* monoclinic Rh3VGe4 (space group #6): DFT-r2SCAN calculated bandgap 0.0 eV
* orthorhombic Zn2NCl (space group #33): DFT-PBE calculated density 4.19 g/cc, cohesive energy 2.72 eV per atom
* VWF6 (space group R-3): r2SCAN+U calculated density 5.32 g/cc
* orthorhombic MgB2C2 (space group #58): PBEsol, at 300 K with vibrations vibrationally corrected PBEsol equilibrium volume at room temperature 9.29 Å^3/atom
* orthorhombic VCaO3 (space group #62): DFT-r2SCAN (remark: the magnetic order is undecided) net magnetization 0.2 μ_B/atom
* rhombohedral FeLa2NaO6 (space group #148): r2SCAN+U maximum spin polarization of the current over all directions 0.0 %, maximum altermagnetic spin splitting 0.00 eV, average AM spin splitting 0.000 eV
* orthorhombic SrTl3Br5 (space group #19): DFT-HSE06 calculated bandgap 4.0 eV
* tetragonal CoYN2 (space group #123): DFT-r2SCAN ΔHf -0.8 eV per atom
* monoclinic Mn3PrTe2O12 (space group #3): a learned potential, on a structure that the potential relaxed and DFT didn't volume after relaxation with a machine-learning interatomic potential instead of DFT 12.13 Å^3/atom, ΔEf with both energy and relaxation from an ML potential instead of DFT -1.928 eV per atom, ML-potential decomposition energy (negative if stable, structure relaxed by the potential and not by DFT) 27 meV atom⁻¹
* ThTl2In (space group P4/mmm): DFT-r2SCAN net magnetization 0.0 μ_B/atom
* K3Mg2Ti2F13 (space group I4/mmm): r2SCAN+U maximum local moment m_max 0.66 μB, spontaneous magnetization 0.00 T, energetic preference for ferromagnetism over the lowest-lying alternative ordering -15 meV per magnetic atom
* rhombohedral RhBO3 (space group #167): r2SCAN+rVV10 calculated density 6.01 g/cc, E_compound − E_competing phases -40 meV atom⁻¹, cohesive energy 5.94 eV per atom
* cubic TaCs2Cl6 (space group #225): r2SCAN+rVV10 ΔHf -2.0 eV per atom; vs experiment: formation enthalpy = -1711 kJ/mol (single crystal, 298 K)
* zavaritskite (bismuth oxyfluoride): vdW-DF-cx calculated density 9.34 g/cc, E_compound − E_competing phases -34 meV atom⁻¹; vs experiment: density = 9.1 g/cm³ (E0_1 type)
* hexagonal Ga2PtY (space group #194): DFT-r2SCAN net magnetization 0.0 μ_B/atom
* NiVF8 (space group P-1): r2SCAN+U calculated density 3.30 g/cc, E_compound − E_competing phases 11 meV atom⁻¹
* GdCoSi (space group P4/nmm): DFT-r2SCAN K0 93 GPa
* Sr12Pd7 (space group P-6): DFT-r2SCAN calculated density 4.92 g/cc, E_compound − E_competing phases 77 meV atom⁻¹, cohesive energy 3.07 eV per atom, density of states at the Fermi energy 0.54 per eV per atom
* NaPF6 (space group Fm-3m): r2SCAN0 ΔHf -3.1 eV per atom
* Tl2AgFeF6 (space group P4/m): r2SCAN+U calculated smallest valence-to-conduction band separation at the same k-point 0.99 eV
* cubic Pb2Ba6AsH (space group #225): r2SCAN+rVV10 volume 40 Å^3/atom
* tetragonal MoBO4 (space group #141): r2SCAN+U net magnetization 0.0 μ_B/atom
* orthorhombic FeVAs2 (space group #26): DFT-r2SCAN volume 16 Å^3/atom
* tetragonal Bi2TlNa (space group #123): DFT-r2SCAN ΔHf -0.2 eV per atom